Calculated properties

[HSE06 on r2SCAN geometries] amorphous InGaZnO_x (In/Ga/Zn molar ratio 4/1/1), O atom (bonded to 3 In and 1 Ga; 3.18 Å from the defect) at interstitial H (charge -1; as a hydroxyl; nearest metals In at 2.6 Å, In at 2.7 Å, In at 2.8 Å, Zn at 3.2 Å and In at 3.2 Å) (remark: such values missed their lab check; a learned potential made the glass; it may ionize in a larger cell; metals trap two of the electrons, and in HSE06 such forms are almost never as stable as charge +1): ¹⁷O NMR quadrupolar coupling parameter C_Q = 2.42 MHz
[HSE06 on r2SCAN geometries] amorphous InGaZnO_x (In/Ga/Zn molar ratio 3/1/1), O atom (bonded to 2 In and 1 Ga at 1.82 to 2.09 Å), non-defective cell, melt-quench realization 7 (remark: such values missed their lab check; a learned potential made the glass): ¹⁷O NMR quadrupolar coupling parameter C_Q = 5.35 MHz
[HSE06 on r2SCAN geometries] amorphous indium gallium oxide with an atomic In:Ga ratio of 1:2, O atom (bonded to 1 In and 2 Ga; 2.38 Å from the defect) at an O vacancy (charge +2; the missing O was bonded to 3 Ga; nearest metals Ga at 1.9 Å, Ga at 2.1 Å, Ga at 2.4 Å, Ga at 3.1 Å and In at 3.3 Å) (remark: such values missed their lab check; a learned potential made the glass): ¹⁷O NMR quadrupolar coupling parameter C_Q = 4.39 MHz
[HSE06 on r2SCAN geometries] amorphous gallium zinc oxide with an atomic Ga:Zn ratio of 1:5, O atom (bonded to 1 Ga and 2 Zn; 1.68 Å from the defect) at interstitial H (charge +1; as a hydroxyl; nearest metals Zn at 2.3 Å, Zn at 2.3 Å, Zn at 2.4 Å, Zn at 2.6 Å and Zn at 2.9 Å) (remark: such values missed their lab check; a learned potential made the glass): ¹⁷O NMR quadrupolar coupling parameter C_Q = 3.99 MHz
[LAK on r2SCAN geometries] amorphous indium zinc oxide with an atomic In:Zn ratio of 1:2, O atom (bonded to 2 In and 2 Zn; 3.45 Å from the defect) at interstitial H (charge +1; as a hydroxyl; nearest metals Zn at 2.2 Å, In at 2.5 Å, In at 2.7 Å, Zn at 2.8 Å and Zn at 2.9 Å) (remark: such values missed their lab check; a learned potential made the glass): ¹⁷O NMR quadrupolar coupling parameter C_Q = -2.36 MHz
[LAK on r2SCAN geometries] amorphous gallium zinc oxide with an atomic Ga:Zn ratio of 5:1, O atom (bonded to 2 Ga; to 3 Ga without the defect; 2.43 Å from the defect) at an O vacancy (charge 0; the missing O was bonded to 3 Ga; nearest metals Ga at 1.5 Å, Ga at 1.5 Å, Ga at 2.4 Å, Ga at 2.9 Å and Ga at 3.3 Å) (remark: such values missed their lab check; a learned potential made the glass; the sign means little, as η is near 1): ¹⁷O NMR quadrupolar coupling parameter C_Q = -4.63 MHz
[HSE06 on r2SCAN geometries] amorphous indium zinc oxide with an atomic In:Zn ratio of 1:1, O atom (bonded to 3 In and 1 Zn; 2.43 Å from the defect) at an O vacancy with one H 4.6 Å away (charge -1; as H on metal; the missing O was bonded to 3 In and 1 Zn; the metals nearest to the vacant site are In at 1.7 Å, In at 2.3 Å, In at 2.5 Å, In at 2.5 Å and Zn at 3.5 Å) (remark: such values missed their lab check; a learned potential made the glass; it may ionize in a larger cell; metals trap two of the electrons, and in HSE06 such forms are almost never as stable as charge +1): ¹⁷O NMR quadrupolar coupling parameter C_Q = -1.48 MHz
[LAK on r2SCAN geometries] amorphous In-Ga-Zn oxide (In:Ga:Zn = 1:3:6), O atom (bonded to 1 In and 3 Zn; 3.96 Å from the defect) at interstitial H (charge -1; as a hydroxyl; nearest metals Zn at 2.4 Å, In at 2.6 Å, Ga at 2.6 Å, Ga at 2.6 Å and Zn at 2.7 Å) (remark: such values missed their lab check; a learned potential made the glass; metals trap two of the electrons, and in HSE06 such forms are almost never as stable as charge +1): ¹⁷O NMR quadrupolar coupling parameter C_Q = 2.75 MHz
[LAK on r2SCAN geometries] amorphous InGaZnO_x (In/Ga/Zn molar ratio 2/3/1), O atom (bonded to 1 In, 1 Ga and 1 Zn; 3.43 Å from the defect) at an O vacancy holding two H (charge 0; as two H on metals; the missing O was bonded to 2 In and 1 Ga; nearest metals Ga at 1.8 Å, In at 2.1 Å, In at 2.5 Å, Ga at 3.0 Å and Zn at 3.0 Å) (remark: such values missed their lab check; a learned potential made the glass): ¹⁷O NMR quadrupolar coupling parameter C_Q = -4.98 MHz
[LAK on r2SCAN geometries] amorphous gallium zinc oxide with an atomic Ga:Zn ratio of 1:1, O atom (bonded to 2 Ga and 2 Zn; to 1 Ga and 2 Zn without the defect; 2.74 Å from the defect) at interstitial H (charge -1; as a hydroxyl; nearest metals Ga at 2.4 Å, Zn at 2.5 Å, Zn at 2.5 Å, Ga at 2.8 Å and Ga at 3.0 Å) (remark: such values missed their lab check; a learned potential made the glass; metals trap two of the electrons): ¹⁷O NMR quadrupolar coupling parameter C_Q = -2.93 MHz
[HSE06 on r2SCAN geometries] amorphous indium zinc oxide with an atomic In:Zn ratio of 1:3, O atom (bonded to 1 In and 3 Zn at 1.92 to 2.15 Å), non-defective cell, melt-quench realization 6 (remark: such values missed their lab check; a learned potential made the glass): ¹⁷O NMR quadrupolar coupling parameter C_Q = 0.69 MHz
[r2SCAN] amorphous indium gallium oxide with an atomic In:Ga ratio of 1:1, O atom (bonded to 2 In and 2 Ga at 1.89 to 2.29 Å) (the lower in coupling of 2 such), non-defective cell, melt-quench realization 8 (remark: such values missed their lab check; a learned potential made the glass): ¹⁷O NMR quadrupolar coupling parameter C_Q = -2.44 MHz, η_Q = 0.52
[HSE06 on r2SCAN geometries] amorphous InGaZnO_x (In/Ga/Zn molar ratio 1/4/1), O atom (bonded to 1 In, 1 Ga and 1 Zn; 2.84 Å from the defect) at an O vacancy (charge +2; the missing O was bonded to 2 Ga and 1 Zn; nearest metals Ga at 2.2 Å, Zn at 2.5 Å, Ga at 2.9 Å, Ga at 3.0 Å and Ga at 3.2 Å) (remark: such values missed their lab check; a learned potential made the glass; includes a lasting rearrangement of the glass): ¹⁷O NMR quadrupolar coupling parameter C_Q = 5.45 MHz
[HSE06 on r2SCAN geometries] amorphous In2O3, O atom (neighbours In at 2.09 Å (which has 6 O), In at 2.12 Å (6 O), In at 2.19 Å (5 O); 3.82 Å from the defect) at interstitial H (charge -1; as H on metal; nearest metals In at 1.9 Å, In at 2.1 Å, In at 2.9 Å, In at 3.3 Å and In at 3.4 Å) (remark: such values missed their lab check; a learned potential made the glass; usually not the lowest form at this charge): ¹⁷O NMR quadrupolar coupling parameter C_Q = 4.25 MHz, η_Q = 0.58
[HSE06 on r2SCAN geometries] amorphous InGaZnO_x (In/Ga/Zn molar ratio 1/3/2), O atom (bonded to 1 In, 2 Ga and 1 Zn; to 1 In, 1 Ga and 1 Zn without the defect; 3.64 Å from the defect) at an O vacancy (charge 0; the missing O was bonded to 2 Ga and 2 Zn; nearest metals Zn at 1.5 Å, Ga at 1.5 Å, Zn at 2.3 Å, Ga at 2.3 Å and Ga at 3.5 Å) (remark: such values missed their lab check; a learned potential made the glass; the sign means little, as η is near 1): ¹⁷O NMR quadrupolar coupling parameter C_Q = -3.21 MHz
[LAK on r2SCAN geometries] amorphous indium gallium oxide with an atomic In:Ga ratio of 1:5, O atom (bonded to 3 Ga; 2.58 Å from the defect) at interstitial H (charge -1; as H on metal; nearest metals Ga at 1.5 Å, Ga at 2.2 Å, Ga at 2.6 Å, Ga at 3.2 Å and Ga at 3.3 Å) (remark: such values missed their lab check; a learned potential made the glass; usually not the lowest form at this charge): ¹⁷O NMR quadrupolar coupling parameter C_Q = -4.27 MHz
[LAK on r2SCAN geometries] amorphous gallium zinc oxide with an atomic Ga:Zn ratio of 1:2, O atom (bonded to 1 Ga and 2 Zn; 3.78 Å from the defect) at interstitial H (charge -1; as a hydroxyl; nearest metals Zn at 2.5 Å, Ga at 2.5 Å, Zn at 2.6 Å, Zn at 2.7 Å and Zn at 3.0 Å) (remark: such values missed their lab check; a learned potential made the glass; metals trap two of the electrons, and in HSE06 such forms are almost never as stable as charge +1; includes a lasting rearrangement of the glass): ¹⁷O NMR quadrupolar coupling parameter C_Q = 3.57 MHz
[LAK on r2SCAN geometries] amorphous In-Ga-Zn oxide (In:Ga:Zn = 10:1:1), O atom (bonded to 3 In and 1 Zn; 2.80 Å from the defect) at interstitial H (charge -1; as H on metal; nearest metals Ga at 1.6 Å, In at 2.9 Å, In at 3.1 Å, Zn at 3.2 Å and In at 3.3 Å) (remark: such values missed their lab check; a learned potential made the glass; the structure isn't a minimum in HSE06; usually not the lowest form at this charge): ¹⁷O NMR quadrupolar coupling parameter C_Q = 2.66 MHz
[HSE06 on r2SCAN geometries] amorphous indium zinc oxide with an atomic In:Zn ratio of 2:1, O atom (bonded to 3 In and 1 Zn at 2.03 to 2.48 Å), non-defective cell, melt-quench realization 8 (remark: such values missed their lab check; a learned potential made the glass): ¹⁷O NMR quadrupolar coupling parameter C_Q = 2.73 MHz
[r2SCAN] amorphous InGaZnO_x (In/Ga/Zn molar ratio 5/1/3), O atom (bonded to 3 In and 1 Zn at 2.07 to 2.26 Å), non-defective cell, melt-quench realization 6 (remark: such values missed their lab check; a learned potential made the glass): ¹⁷O NMR quadrupolar coupling parameter C_Q = 2.29 MHz, η_Q = 0.37
[HSE06 on r2SCAN geometries] amorphous Ga2O3, O atom (bonded to 3 Ga at 1.87 to 2.02 Å), non-defective cell, melt-quench realization 5 (remark: such values missed their lab check; a learned potential made the glass; the sign means little, as η is near 1): ¹⁷O NMR quadrupolar coupling parameter C_Q = -3.14 MHz
[HSE06 on r2SCAN geometries] amorphous InGaZnO_x (In/Ga/Zn molar ratio 2/1/2), O atom (bonded to 2 In and 1 Ga; 2.58 Å from the defect) at interstitial H (charge -1; as H on metal; nearest metals Zn at 1.6 Å, Ga at 1.8 Å, In at 2.8 Å, In at 3.1 Å and In at 3.3 Å) (remark: such values missed their lab check; a learned potential made the glass; usually not the lowest form at this charge): ¹⁷O NMR quadrupolar coupling parameter C_Q = 5.81 MHz
[HSE06 on r2SCAN geometries] amorphous indium zinc oxide with an atomic In:Zn ratio of 1:5, O atom (bonded to 1 In and 2 Zn; 1.49 Å from the defect) at an O vacancy holding two H (charge +2; as one H on metal and a hydroxyl; the missing O was bonded to 2 In and 2 Zn; nearest metals Zn at 1.9 Å, Zn at 1.9 Å, In at 2.6 Å, In at 2.9 Å and Zn at 3.3 Å) (remark: such values missed their lab check; a learned potential made the glass): ¹⁷O NMR quadrupolar coupling parameter C_Q = 1.95 MHz
[HSE06 on r2SCAN geometries] amorphous In-Ga-Zn oxide (In:Ga:Zn = 3:2:1), O atom (bonded to 2 In and 1 Ga; 1.63 Å from the defect) at interstitial H (charge +1; as a hydroxyl; nearest metals In at 2.6 Å, In at 2.6 Å, Ga at 2.6 Å, Ga at 2.7 Å and In at 3.0 Å) (remark: such values missed their lab check; a learned potential made the glass): ¹⁷O NMR quadrupolar coupling parameter C_Q = 3.23 MHz
[r2SCAN] amorphous Ga-Zn oxide (Ga:Zn = 2:1), O atom (bonded to 2 Ga and 1 Zn; 3.18 Å from the defect) at interstitial H (charge -1; as a hydroxyl; nearest metals Ga at 2.4 Å, Zn at 2.5 Å, Ga at 2.7 Å, Zn at 2.8 Å and Ga at 2.9 Å) (remark: such values missed their lab check; a learned potential made the glass; metals trap two of the electrons; includes a lasting rearrangement of the glass; the sign means little, as η is near 1): ¹⁷O NMR quadrupolar coupling parameter C_Q = 5.13 MHz, η_Q = 0.93
[r2SCAN] amorphous indium zinc oxide with an atomic In:Zn ratio of 5:1, O atom (bonded to 4 In at 2.10 to 2.33 Å), non-defective cell, melt-quench realization 4 (remark: such values missed their lab check; a learned potential made the glass): ¹⁷O NMR quadrupolar coupling parameter C_Q = 1.67 MHz, η_Q = 0.74
[r2SCAN] amorphous In-Ga oxide (In:Ga = 2:1), O atom (bonded to 3 In and 1 Ga; 3.85 Å from the defect) at interstitial H (charge -1; as a hydroxyl; nearest metals In at 2.5 Å, Ga at 2.7 Å, In at 2.8 Å, In at 2.8 Å and Ga at 2.9 Å) (remark: such values missed their lab check; a learned potential made the glass; it may ionize in a larger cell; metals trap two of the electrons, and in HSE06 such forms are almost never as stable as charge +1; includes a lasting rearrangement of the glass): ¹⁷O NMR quadrupolar coupling parameter C_Q = 4.86 MHz, η_Q = 0.55
[LAK on r2SCAN geometries] amorphous In-Ga oxide (In:Ga = 3:1), O atom (bonded to 3 In and 1 Ga; 3.43 Å from the defect) at an O vacancy holding two H (charge 0; as two H on metals; the missing O was bonded to 3 In and 1 Ga; nearest metals Ga at 2.1 Å, In at 2.2 Å, In at 2.2 Å, In at 2.3 Å and In at 3.6 Å) (remark: such values missed their lab check; a learned potential made the glass): ¹⁷O NMR quadrupolar coupling parameter C_Q = -2.24 MHz
[LAK on r2SCAN geometries] amorphous InGaZnO_x (In/Ga/Zn molar ratio 1/1/4), O atom (bonded to 3 In; 3.98 Å from the defect) at interstitial H (charge -1; as H on metal; nearest metals Zn at 1.6 Å, Zn at 1.7 Å, In at 2.9 Å, In at 2.9 Å and Zn at 3.0 Å) (remark: such values missed their lab check; a learned potential made the glass; usually not the lowest form at this charge): ¹⁷O NMR quadrupolar coupling parameter C_Q = 3.64 MHz
[HSE06 on r2SCAN geometries] a-InGaZnO4 obtained at a quenching rate of 3 K ps⁻¹, O atom (bonded to 1 In, 2 Ga and 1 Zn; 2.92 Å from the defect) at an O vacancy (charge +2; the missing O was bonded to 3 Ga; nearest metals Ga at 1.6 Å, Ga at 2.1 Å, Ga at 2.7 Å, Ga at 2.7 Å and In at 3.2 Å) (remark: such values missed their lab check; a learned potential made the glass; includes a lasting rearrangement of the glass): ¹⁷O NMR quadrupolar coupling parameter C_Q = -2.54 MHz
[HSE06 on r2SCAN geometries] amorphous In-Ga-Zn oxide (In:Ga:Zn = 5:1:6), O atom (bonded to 1 In, 1 Ga and 2 Zn; 2.82 Å from the defect) at an O vacancy with one H 2.0 Å away (charge -1; as H on metal; the missing O was bonded to 1 In, 1 Ga and 1 Zn; the metals nearest to the vacant site are Zn at 1.6 Å, Ga at 1.7 Å, In at 2.3 Å, Zn at 3.4 Å and In at 3.4 Å) (remark: such values missed their lab check; a learned potential made the glass; it may ionize in a larger cell; metals trap two of the electrons, and in HSE06 such forms are almost never as stable as charge +1): ¹⁷O NMR quadrupolar coupling parameter C_Q = 2.29 MHz